Computed values

RbK2Cu3AsP (R3m) was studied in LDA, where its ΔEf equals -0.32 eV atom⁻¹.